Simulation summary

| crystal | symmetry | case | method | remark | result |
|---|---|---|---|---|---|
| monoclinic ZrO2 | P21/c | Al on Zr's site next to interstitial H, in its lowest form at each charge | HSE06 hybrid DFT | not checked against measurements | ΔV_rel (q = -2, EF = EV) -1.5 Å³; defect relaxation volume in charge state -2 at EF = E_CBM -0.3 Å³; slope of defect formation energy vs. (001) biaxial tensile strain, charge state -2, Fermi level at VBM 37 meV/%; formation energy strain slope, uniaxial tension ∥ [100], q = -2, EF − E_VBM = 0 -75 meV/% |
| BN | F-43m | vacancy of N next to interstitial H, in its lowest form at each charge | HSE06 hybrid DFT | not checked against measurements | relaxation volume of the defect with charge 0 1.4 Å³; formation energy sensitivity to equibiaxial tensile strain in the (001) plane for the defect with charge 0, ∂E_form/∂ε -55 meV/%; lowest slope of formation energy vs. tensile strain among defect orientations, uniaxial stress along [110], charge 0 -132 meV/%; dE_f/dε for uniaxial stress ∥ [110] (ε > 0 in tension, q = 0, max. over orientations) 77 meV/% |
| tetragonal molybdenum disilicide | I4/mmm | Cr_Mo | r2SCAN meta-GGA | - | ΔV_rel, 225-site supercell -4.7 Å³; distance from the point-defect atom to the closest silicon atom 2.56 angstrom; net atomic charge of the Cr defect atom from Bader analysis 0.45 e |
| diamond cubic silicon | - | F_i-Ga_Si, most stable geometry for each charge state | HSE06 hybrid DFT | - | relaxation volume of the defect with charge 0 17.0 Å³; lowest (most negative or least positive) strain derivative of the formation energy among defect orientations, (001) biaxial tension, q = 0 -135 meV/%; upper bound over defect orientations of the formation energy change per unit tensile biaxial strain in the (001) plane, defect charge 0 -128 meV/%; lowest slope of formation energy vs. tensile strain among defect orientations, uniaxial stress along [110], charge 0 -105 meV/%; dE_f/dε for uniaxial stress ∥ [110] (ε > 0 in tension, q = 0, max. over orientations) -21 meV/% |
| B2 ruthenium aluminide | - | Co_Al | RPBE | not checked against measurements | relaxation volume -1.6 Å³; site-projected magnetic moment at the solute, μ_solute 1.8 μB; defect-induced magnetic moment change ΔM 2.9 μB; biaxial strain coefficient of the formation energy, (001) plane, tensile strain positive 21 meV/%; ∂E_form/∂ε for [100] uniaxial loading with free lateral relaxation, tensile strain positive 7 meV/% |
| CuAu-I ordered InGaAs2 | - | Ti_Ga, ordered phase of the alloy, minimum-energy defect configuration at each q | HSE06 hybrid DFT | not checked against measurements | ΔV_rel (q = +1, EF = EV) 4.3 Å³; defect relaxation volume in charge state +1 at EF = E_CBM 20.9 Å³; slope of defect formation energy vs. (001) biaxial tensile strain, charge state +1, Fermi level at VBM -68 meV/%; strain derivative of the defect formation energy, dE_f/dε, for uniaxial tensile stress along [100] (tetragonal cell axes), q = +1, EF at the VBM -33 meV/% |
| zinc-blende gallium arsenide | - | O_i, most stable geometry for each charge state | DD-r2SCAN | - | ΔV_rel (q = -2, EF = EV) 7.7 Å³; defect relaxation volume in charge state -2 at EF = E_CBM -28.6 Å³; slope of defect formation energy vs. (001) biaxial tensile strain, charge state -2, Fermi level at VBM -41 meV/%; formation energy strain slope, uniaxial tension ∥ [110], q = -2, EF − E_VBM = 0 -20 meV/% |
| α-alumina | R-3c | Mg_Al, most stable geometry for each charge state | HSEsol | not checked against measurements | relaxation volume of the defect with charge 0 5.1 Å³ |